Calculated properties

Formula & System & Method & Energy of formation [eV] \\
\hline
cubic Laves phase CaNi2 & Ca_Ni^0 defect, Ca-rich limit, 24-atom supercell & PET-MAD-S 1.6 (machine-learned potential) & 2.29 \\